DFT results

We ran hybrid DFT (HSE06) on Ca5Au2 (C2/c) (r2SCAN structure, axes b < c < a) and found that its product ρλ of resistivity and mean free path (constant mean free path, from the conductivity's mean over directions) is 20.7 ×10⁻¹⁶ Ω m².

We ran PBE0-D3(BJ)//ωB97X-D3(BJ) on gaseous WI3 (name: tungsten triiodide) (remark: not checked against measurements; probably a little low, as the bonds to iodine come out too short) and found that its vertical electron affinity is 1.96 eV and its anion vertical detachment energy is 2.65 eV.

We ran RPBE-D3//r2SCAN+rVV10 on tBuOH adsorbed on hydroxylated anatase TiO2(001), with 4.7 terminal OH per nm² (adsorbed without dissociation, 0.78/nm²) (remark: not checked against measurements; the real surface's reconstruction is left out) and found that its adsorption energy (negative if bound) is -0.83 eV.

We ran HSE06//r2SCAN+rVV10 on the reaction N(surface) + 3/2 F2(g) → 3 F(surface) + 1/2 N2(g) on β-Si3N4(0001) with 6.0 F and 6.0 NH per nm², after replacing 2.0 N per nm² by 3 F each (1.50 nm² cell) (remark: not checked against measurements; a rebuilt layer, which a real surface needn't reach) and found that its mean reaction energy (from zero up to this coverage) is -9.88 eV.

When the gas-phase ion-pair formation e⁻ + AlF2Cl → AlF2⁺ + Cl⁻ + e⁻ is calculated with B2GP-PLYP-D3(BJ)//ωB97X-D3(BJ) (remark: not checked against measurements), the thermochemical threshold energy at 0 K is 10.07 eV.

When the reaction EtCpH* → (EtCp)* + H* on Si-terminated CoSi2(111) (EtCpH: 1-ethylcyclopentadiene) is calculated with rev-vdW-DF2 (remark: not checked against measurements), the reaction energy (each species adsorbed separately) is 0.03 eV.

When AlMe2Cl adsorbed on fluorinated rutile GeO2(110), with 5.6 terminal F and 5.6 bridging F per nm² (coverage 0.93 per nm², reacted: AlC2H6FCl (with F from the surface, on F), 1 Al-C bond opened and 1 C-C bond formed) is calculated with RPBE-D3//r2SCAN+rVV10 (remark: not checked against measurements; electrons probably enter the slab's conduction band, so it's sensitive to the cell and method; depends on the slab's thickness; counts from the monomer, though the vapour can be largely dimers; other products may be lower), the reactive adsorption energy from the gas (negative if exothermic) is -2.21 eV.

We ran rev-vdW-DF2 on an ordered monolayer of the phosphonic acid C18H39O3P (R-PO(OH)2 → RPO3H* + H*, R = octadecyl, H* on a surface anion) on bare α-Al2O3(0001) (3.41 molecules per nm², 2 per cell) (remark: this kind of calculation missed its lab check; protons moved, so the layer isn't quite the equation's product; includes a rearrangement of the surface) and found that its monolayer thickness (from the uncoated surface's top atom to the molecules', not counting H) is 17.8 Å.

When a Si atom (bonded to 3 O at 1.64 to 1.65 Å and 1 Si at 2.53 Å; 1.3 Å from the defect's centre; 5.8 Å into the amorphous SiO2 from the interface at the C face (000-1) of 4H-SiC) at an O vacancy (charge 0; 5.4 Å into the amorphous SiO2 from the interface at the Si face (0001) of 4H-SiC) in a stack of nitrided SiO2 on the polar faces of 4H-SiC is calculated with HSE06 ΔSCF (remark: atoms' shifts narrowly missed their lab check; one small model of the interface; the frozen core made Si's shifts 12% too large in test molecules), the core-level Si 2p binding-energy shift (relative to the same atom without the defect) is -0.62 eV.

When F on O's site next to F on O's site in monoclinic HfO2 (P21/c) (charge 0, on the O site with 3 Hf at 2.04 to 2.14 Å, atom: F with 3 Hf at 2.15 to 2.58 Å, 1 F at 2.27 Å and 5 O at 2.50 to 2.72 Å, part of the defect) is calculated with DFT (r2SCAN), the Bader charge of F (ground state) is -0.79 e.

We ran B3LYP-D4/C-PCM with no outer waters on the aqueous [Hf(HO2)(O2)(OH)3(H2O)]²⁻ ion (distorted pentagonal bipyramidal, singlet, ligand bound by 3 O, protonated at O; ligand, in any protonation state: peroxide) and found that its O-H bond length of the most positive H is 0.970 Å, its zero-point energy is 216.7 kJ/mol and its coordination number of Hf is 7.

We ran HSE06 on r2SCAN+rVV10 geometries on the 180° domain wall on the (31-40) plane in wurtzite ZnO (IDB* with kinks 3.5 u.c. apart, migration step = shift of the existing kinks, +4% biaxial strain ⊥ c) (remark: not checked against measurements; small changes of the gap are unreliable) and found that its calculated band gap (of a single domain, on the supercell's k-mesh) is 2.5 eV, its calculated band gap (with the walls, on the supercell's k-mesh) is 2.5 eV, its valence band edge relative to a single domain's is 0.01 eV and its conduction band edge relative to a single domain's is 0.01 eV.

We ran transition-state theory on rev-vdW-DF2//r2SCAN+rVV10 on the reaction MoCl5 → MoCl4* + Cl* at a full inhibitor layer of trimethylamine (bound by NMe3 → C3H8N* + ½ H2; 3.4 per nm²), less one molecule per cell, on clean W(110) surface (at a gas pressure of 10 Pa, in a 1.48 nm² simulation cell) (remark: not checked against measurements; an unconfirmed saddle; other bonds change too; with estimated vibrations) and found that its log10 of the net rate per site in s⁻¹, ignoring competing reactions (250 °C) is 4.1, its log10 of the net rate per site in s⁻¹, ignoring competing reactions (400 °C) is 4.1 and its log10 of the net rate per site in s⁻¹, ignoring competing reactions (550 °C) is 4.0.

We ran r2SCAN molecular dynamics on one impact of a neutral 4 eV Xe atom on bare Pt(111) (incident at 45° from the normal, on a line that passes 1.30 Å from Pt at the top and 0.93 Å from Pt at the top, slab at 0 K, depths below the host's highest atom, negative above it) (remark: one trajectory, not a mean) and found that its kinetic energy of the projectile (at 1.3 fs) is 4.05 eV, its kinetic energy of the projectile (at 27.2 fs) is 4.09 eV, its kinetic energy of the projectile (at 53.7 fs) is 4.12 eV, its kinetic energy of the projectile (at 80.1 fs) is 4.06 eV, its kinetic energy of the projectile (at 107.1 fs) is 3.68 eV and its kinetic energy of the projectile (at 136.2 fs) is 2.78 eV.

We ran scalar-relativistic r2SCAN on a single gas-phase pair of neutral He and Kr atoms (for the lowest state found, signed by the polarity of the krypton end) and found that its dipole moment (1.3 Å apart) is -1.59 D, its dipole moment (1.4 Å apart) is -1.27 D, its dipole moment (1.5 Å apart) is -1.02 D, its dipole moment (1.6 Å apart) is -0.83 D, its dipole moment (1.8 Å apart) is -0.56 D and its dipole moment (2 Å apart) is -0.38 D.

When the initial uptake of tetrakis(dimethylamido)hafnium after the inhibitor (dimethylamino)trimethylsilane (100 Pa; a full layer wherever it stays) on clean Mo(110) vs. amorphous HfO2 with 6.7 OH/nm² (precursor partial pressure 10 Pa) is calculated with transition-state theory on rev-vdW-DF2//r2SCAN+rVV10 (no better than guessing on published processes) (remark: this method missed its lab check on sticking probabilities; first steps on ideal surfaces, not a film's selectivity; one patch of a glass that a learned potential made; the limits are for a further step that takes 1 s or no time; this approach missed its lab check on selectivity; uptake on HfO2 is rough; uptake on Mo(110) may be too high), the lower limit of log10 of the uptake rate on Mo(110) over that on HfO2 (150 °C) is -8.9, the lower limit of log10 of the uptake rate on Mo(110) over that on HfO2 (250 °C) is -7.0, the upper limit of log10 of the uptake rate on Mo(110) over that on HfO2 (150 °C) is 4.0 and the upper limit of log10 of the uptake rate on Mo(110) over that on HfO2 (250 °C) is 3.3.

We ran PBE0-D3(BJ)//ωB97X-D3(BJ) on gaseous GeF4(PH3) (name: tetrafluoro(phosphine)germanium) (remark: not checked against measurements) and found that its vertical ionization energy is 11.44 eV, its adiabatic ionization energy (the cation is in loosely held pieces) is 9.58 eV, its adiabatic electron affinity (the anion is in loosely held pieces) is 1.52 eV and its anion vertical detachment energy (the anion is in loosely held pieces) is 3.90 eV.

We ran r2SCAN+rVV10 on the reaction O-H* + InCp → O-In* + CpH (InCp = (cyclopentadienyl)indium) at a full inhibitor layer of (dimethylamino)trimethylsilane (bound by SiMe3(NMe2) + H* → SiC3H9* + C2H7N; 2.8 per nm²), less one molecule per cell, on amorphous SiO2 surface with an OH density of 4.1 nm⁻² (lateral cell area: 1.45 nm²) (remark: not checked against measurements; one patch of a glass that a learned potential made; the slab has a lower form) and found that its transition-state energy (relative to the separated reactants) is 0.32 eV, its activation barrier (from the adsorbed state) is 0.90 eV, its shift of the transition-state energy by the inhibitor (inhibited less uninhibited surface, each at its best site) is 0.33 eV, its reaction energy (from the separated reactants to the adsorbed products) is -0.28 eV and its reaction energy (from the separated reactants to the separated products) is 0.22 eV.

When the elementary step *HF → *F + *H on the Si-terminated (110) surface of Mo3Si is calculated with RPBE//rev-vdW-DF2 (remark: not checked against measurements), the reaction energy (each species adsorbed separately) is -0.93 eV.

We ran r2SCAN+rVV10 on aniline adsorbed on bare bixbyite In2O3(111) (coverage 0.56 per nm², intact) and found that its net Bader charge on the adsorbate is 0.13 e and its vacuum level shift on adsorption is -0.58 eV.

We ran PBE0-D3(BJ)//ωB97X-D3(BJ) on the gas-phase dissociation SeHEt → SeEt + H (remark: not checked against measurements) and found that its bond dissociation energy at 0 K is 3.12 eV.

We ran r2SCAN+rVV10 on the reaction Be (adatom) + Al (top layer) → Be (top layer) + Al (adatom) (incorporation of an adatom) on clean AlN(10-10) surface (1.23 nm² slab cell) (remark: not checked against measurements) and found that its incorporation energy (negative if favourable) is -0.52 eV.

When the gas-phase electron-impact dissociative ionization C2F5COF + e⁻ → FCO⁺ + C2F5 + 2e⁻ (parent molecule: pentafluoropropionyl fluoride) is calculated with ωB97M-V//ωB97X-D3(BJ), the thermochemical threshold energy at 0 K is 13.05 eV.

When the initial uptake of (2,4-dimethylpentadienyl)(ethylcyclopentadienyl)ruthenium with no inhibitor on bare Ru(0001) versus AlN(0001), with NH2 on three in four of the top Al atoms and NH3 on the rest (precursor at 10 Pa) is calculated with transition-state theory on rev-vdW-DF2//r2SCAN+rVV10 (no better than guessing on published processes) (remark: this method missed its lab check on sticking probabilities; first steps on ideal surfaces, not a film's selectivity; this approach missed its lab check on selectivity; uptake on AlN may be too high; uptake on Ru(0001) may be too high), the log10 of the uptake rate on Ru(0001) over that on AlN (150 °C) is 29.5, the log10 of the uptake rate on Ru(0001) over that on AlN (250 °C) is 24.9 and the log10 of the uptake rate on Ru(0001) over that on AlN (350 °C) is 21.7.

We ran DFT (r2SCAN) on C_O near the a-SiO2/a-InGaZnO4 interface (model 2) (6.6 Å into the a-InGaZnO4 from interface 1) (remark: one site in one model; a metastable level in HSE06; the glass itself may hold the carrier; includes a wider rearrangement of the stack; the same calculation in HSE06 missed its lab check) and found that its transition level above valence band of amorphous InGaZnO4 (+1/0) is 1.42 eV.

When the reaction of HF with Si(OSiH3)(OH)2–OSiH3 (model compound for SiO2) that cleaves the Si–O linkage in aqueous solution (1 further explicit water, etchant at 1 mol/L, associative path) is calculated with DLPNO-CCSD(T)/CBS//B3LYP-D4 plus ωB97M-V/SMD solvation (remark: this method missed its lab check), the Gibbs energy of the reactant complex relative to the separated reactants (25 °C) is 24.2 kJ/mol, the Gibbs energy of the first transition state relative to the separated reactants (Si-F forms and 2 H transfers, 25 °C) is 88.5 kJ/mol, the Gibbs energy of the first intermediate relative to the separated reactants (adduct, 25 °C) is 29.2 kJ/mol, the Gibbs energy of the second transition state relative to the separated reactants (2 H transfers, 25 °C) is 77.3 kJ/mol, the Gibbs energy of the second intermediate relative to the separated reactants (adduct, 25 °C) is 45.1 kJ/mol and the Gibbs energy of the product complex relative to the separated reactants (25 °C) is 12.6 kJ/mol.

When SiHCl3(ads) → SiHCl2(ads) + Cl(ads) on Si-terminated IrSi(011) (axes b < a < c) is calculated with r2SCAN+rVV10//rev-vdW-DF2 (remark: the same calculation in rev-vdW-DF2 missed its lab check; the path may rise further; only an estimate, as no saddle converged), the activation barrier from the adsorbed reactant is 0.10 eV and the energy of the transition state relative to the gas-phase reactant is -0.44 eV.

When the formation of Mo(NH2)* and H2O* from Mo(NH2)(OH)* and H* on the (001) facet of β-Mo2N terminated by both molybdenum and nitrogen is calculated with harmonic transition-state theory on r2SCAN+rVV10//rev-vdW-DF2 (remark: the same calculation in rev-vdW-DF2 missed its lab check on barriers; a much lower path may exist), the log10 of the backward rate constant in s⁻¹ (300 °C, per site at unit coverages) is 8.2.

We ran DFT-PBEsol on ZrO2 in the tetragonal P42/nmc structure with Al replacing 6.25% of the cations and F replacing 3.12% of the anions (fully relaxed Zr30Al2O62F2 supercell, one special quasi-random structure) (remark: not checked against measurements) and found that its mean optical permittivity is 5.37.

We ran hybrid DFT (HSE06) on Ta_{i} in 2H-tungsten diselenide (chemical potentials referenced to the elemental phases) (remark: a lower state may be missing; a hybrid suits this metal reservoir poorly; not checked against measurements) and found that its formation energy with Fermi level in mid gap is 4.92 eV, its most stable charge with Fermi level in mid gap is 2 e, its formation energy with Fermi level at valence band top (charge +2) is 3.40 eV, its formation energy with Fermi level at valence band top (charge 0) is 5.62 eV and its formation energy with Fermi level at valence band top (charge -2) is 8.38 eV.

We ran r2SCAN+rVV10 on the reaction Si-F + H2 → Si-H + HF of one molecule with one Si-F bond in fluorine-doped silicate glass (SiOF) with 7 at% F (Si36F8O68 supercell) (at one typical bond of length 1.58 Å, where the Si under attack is bound to F at 1.58 Å and three O at 1.60, 1.61 and 1.61 Å, and the departing F to 1 Si) (remark: this method missed its lab check on reaction energies; the glass is a bond-switching model) and found that its reaction energy (from the free gas and the empty glass, with the by-product removed to the gas, negative if favourable) is 1.50 eV.

We ran r2SCAN+rVV10 on Hf0.5Zr0.5O2:Ti (Pca2₁, Ti on 12.5% of cation sites) ((001) film, ε_xx = ε_yy = 0%, single SQS cell (Hf14Zr14Ti4O64)) (remark: not checked against measurements) and found that its lattice constant a is 5.236 Å, its lattice constant b is 4.996 Å and its lattice constant c is 5.037 Å.